First-principles data

| Formula | Case | Theory | Remark | log10 relative uptake rate (bare Ge vs. SiO₂, 400 °C, lower limit) | log10 relative uptake rate (bare Ge vs. SiO₂, 500 °C, lower limit) | log10 relative uptake rate (bare Ge vs. SiO₂, 600 °C, lower limit) | log10 uptake rate ratio (bare Ge/SiO₂, 400 °C, upper bound) | log10 uptake rate ratio (bare Ge/SiO₂, 500 °C, upper bound) | log10 uptake rate ratio (bare Ge/SiO₂, 600 °C, upper bound) |
|---|---|---|---|---|---|---|---|---|---|
| clean p(2×2)-reconstructed Ge(100) surface with asymmetric dimers compared with amorphous SiO₂ bearing 4.1 OH groups per nm² | initial uptake of PH3 with no inhibitor, 10 Pa precursor partial pressure | transition-state theory on r2SCAN+rVV10 (no better than guessing on published processes) | this method missed its lab check on sticking probabilities; first steps on ideal surfaces, not a film's selectivity; one patch of a glass that a learned potential made; the limits are for a further step that takes 1 s or no time; the slab has a lower form; this approach missed its lab check on selectivity; uptake on bare Ge may be too low | 11.9 | 8.8 | 6.3 | 21.2 | 19.3 | 17.2 |